DFT results

| formula | symmetry | theory | result | experimental value |
|---|---|---|---|---|
| Mo₃NiB₃ | Cmcm, no. 63 | GGA-PBE | density 8.67 g/cm³; energy above competing phases -2 meV/atom; cohesive energy 6.56 eV/atom; states at Fermi level 0.38 per eV per atom | - |
| LiFe₂F₅ | Fddd, no. 70 | r2SCAN+U | density 3.26 g/cm³ | - |
| AlPO₄ (aluminium orthophosphate) | P2₁, no. 4 | r2SCAN meta-GGA | density 2.20 g/cm³; energy above competing phases 10 meV/atom; cohesive energy 5.91 eV/atom | AlPO4 (trigonal, P3121): density 2.566 g/cm³ (293 K) |
| Li2BaCdS3 | P63mc | r2SCAN+rVV10 | density 3.66 g/cm³; cohesive energy 3.79 eV/atom | - |